Simulation summary

bare TiN(100) slab, reaction MoCl5 → MoCl4* + Cl* at a full inhibitor layer of octylphosphonic acid (bound by OctPO3H2 → PC8H18O3* + ½ H2; 5.0 per nm²), 1.78 nm² cell, gas at 10 Pa by transition-state theory on r2SCAN+rVV10 (remark: not checked against measurements; an unconfirmed saddle; the adsorbed precursor is ionized, so this holds only at about one per cell; with estimated vibrations) → Arrhenius activation energy Ea with the adsorbed state as initial state, T = 400 °C 0.83 eV, log10 of the frequency factor for reaction of the adsorbed molecule in s⁻¹ at 400 °C 10.8, log10 of the surface reaction rate constant relative to the adsorbed state, k in s⁻¹, T = 400 °C 4.6, log10 of the one-way (forward) rate per site in s⁻¹ at 400 °C, with no reverse reaction 0.1
bare W(110), reaction Zr(NMe2)4 → C8H23N4Zr* + H* (by C-H scission; Zr(NMe2)4 = tetrakis(dimethylamido)zirconium) at a full inhibitor layer of aniline (bound by aniline → C6H6N* + ½ H2; 2.7 per nm²), less one molecule per cell,, 1.48 nm² cell by r2SCAN+rVV10 (remark: not checked against measurements) → transition-state level, with the zero of energy at the separated reactants -0.41 eV, ΔETS, inhibited minus uninhibited surface, each at its best site 3.37 eV, energy of the adsorbed products relative to the separated reactants -1.72 eV
bare Cu(111) slab, (cyclopentadienyl)trimethoxohafnium adsorbed on a full inhibitor layer of aniline (bound by aniline → C6H6N* + ½ H2; 5.4 per nm²), less one molecule per cell,, 1.48 nm² cell by r2SCAN+rVV10 → shortest hafnium–hydrogen distance, from the molecule to an inhibitor 3.13 Å, h(Hf) of the precursor above the uppermost heavy atom of the unperturbed layer 3.6 Å, Q_Bader(adsorbate) -0.01 e
amorphous HfO₂ with 6.7 OH per 100 Å² of surface, reaction [C6H6N]* + HfCpCl3 → Cl* + [C6H6N]Hf(C5H5)Cl2 (HfCpCl3 = trichloro(cyclopentadienyl)hafnium) at a full inhibitor layer of aniline (bound by aniline + OH* → C6H6N* + H2O; 4.2 per nm²), 1.19 nm² cell, gas at 10 Pa by transition-state theory on HSE06-D3(BJ)//r2SCAN+rVV10 (remark: not checked against measurements; one patch of a glass that a learned potential made; with estimated vibrations) → log10 of the net rate per site in s⁻¹ at 150 °C, ignoring competing reactions -12.0, log10 of the net rate per site in s⁻¹ at 250 °C, ignoring competing reactions -10.2, log10 of the net rate per site in s⁻¹ at 350 °C, ignoring competing reactions -9.0
dried amorphous SiO2, with strained, exposed Si and 1.4 free OH per nm², reaction C6H6N* + H2 → aniline + H* at a full inhibitor layer of aniline (bound by aniline → C6H6N* + H*; 1.4 per nm²), 1.45 nm² cell by optB88-vdW//r2SCAN+rVV10 (remark: r2SCAN+rVV10 missed its lab check on layers' densities and losses; one patch of a glass that a learned potential made; the slab has a lower form) → energy of the adsorbed products relative to the separated reactants 0.58 eV, reaction energy to the fully separated products, referenced to the separated reactants 1.27 eV, E(separated products) − E(separated reactants), with the surface annealed 1.07 eV, desorption energy of the gaseous by-product 0.69 eV
bare Mo(110) slab, reaction C8H20NSi* → CH2* + C7H18NSi* at a full inhibitor layer of butyl(dimethylamino)dimethylsilane (bound by SiMe2(nBu)(NMe2) → SiC8H20N* + ½ H2; 2.0 per nm²), 1.54 nm² cell by transition-state theory on optB88-vdW//r2SCAN+rVV10 (remark: r2SCAN+rVV10 missed its lab check on layers' densities and losses; an unconfirmed saddle; with estimated vibrations) → forward Arrhenius activation energy at 250 °C 0.41 eV, log10(kf/s⁻¹) at 250 °C 9.5, log10 of the one-way (forward) rate per site in s⁻¹ at 250 °C, with no reverse reaction 9.5
bare Ru(0001) slab, trihydrido(trimethylamine)aluminium adsorbed on a full inhibitor layer of butanethiol (bound by BuSH → C4H9S* + ½ H2; 5.7 per nm²), less one molecule per cell,, 1.57 nm² cell by r2SCAN+rVV10 (remark: not checked against measurements) → non-dissociative adsorption energy (negative if bound) -0.47 eV
Si(100) (2×1) reconstructed surface with every dimer atom capped by one Cl, reaction Cl* + Hf(MeCp)2Me(OMe) → Me* + Hf(MeCp)2Cl(OMe) (Hf(MeCp)2Me(OMe) = methoxo(methyl)bis(methylcyclopentadienyl)hafnium), 1.18 nm² cell, gas at 10 Pa by transition-state theory on optB88-vdW//r2SCAN+rVV10 (remark: not checked against measurements) → log10 of the desorption rate constant of the gaseous product in s⁻¹ at 250 °C 12.7
Ru(0001) surface covered by disordered RuO₂ with 3.8 OH/nm² (Ru native-oxide model), reaction Ru(EtCp)2 → C14H17Ru* + H* (by C-H scission; Ru(EtCp)2 = bis(ethylcyclopentadienyl)ruthenium) at a full inhibitor layer of butanethiol (bound by BuSH + OH* → C4H9S* + H2O; 3.8 per nm²), less one molecule per cell,, 1.57 nm² cell by rev-vdW-DF2//r2SCAN+rVV10 (remark: not checked against measurements; its electronic state is in doubt; one patch of a glass that a learned potential made; the reference layer relaxed to a lower form) → energy of the adsorbed products relative to the separated reactants 1.19 eV